DFT results

[r²SCAN ΔSCF on r²SCAN+rVV10 geometries] pristine α-Al2O3(1-102), surface Al atom (bonded to 5 O, and to S of the adsorbate; level with the adsorbate-free surface's top heavy atom) beside reacted EtSH (split into C2H5S (on Al) and H (on O)), coverage 0.82 per nm² (remark: its lab check passed, but had no case like this; its calibration, in a metal, may not carry over; other products may be lower): Al 2p3/2 core-level binding energy (CLBE, from the surface's pre-adsorption vacuum level, aligned to one measured peak) = 78.91 eV
[r²SCAN] In2O3 in the Ia-3 structure with 1.56% substitution of In by Si (4.8×10²⁰ cm⁻³), periodic array of neutral dopants, site beside 6 O, at the undoped r2SCAN lattice, site symmetry -3, no spin-orbit coupling (remark: the same calculation in HSE06 missed its lab check; another form is close in energy, and other methods may prefer it): computed ΔE_g on doping (host-like band edges) = -0.046 eV